DFT results

When a full inhibitor layer of butylphosphonic acid (bound by BuPO3H2 → PC4H10O3* + H*) on wurtzite CoO(0001) with 5.7 bridging OH per nm² (a model of cobalt's native oxide) (1.40 nm² cell, 2.8 molecules per nm²) is calculated with r2SCAN+rVV10 (remark: this method missed its lab check on layers' densities and losses; some protons have moved; the layer with a gap isn't in its best packing), the ΔE<sub>rxn</sub> for re-adsorbing the most weakly bound molecule is -2.63 eV.

When a full inhibitor layer of isopropanol (bound by iPrOH → C3H7O* + H*, opening a bond of the surface) on a-SiO<sub>2</sub> slab with 4.1 surface OH per nm² (1.45 nm² cell, 1.4 molecules per nm²) is calculated with ωB97M-V//r2SCAN+rVV10 (remark: r2SCAN+rVV10 missed its lab check on layers' densities and losses; one more molecule would fit; one patch of a glass that a learned potential made; sensitive to the site; the layer with a gap isn't in its best packing; the slab has a lower form; this layer may not form), the ΔE<sub>rxn</sub> for re-adsorbing the most weakly bound molecule is -1.99 eV.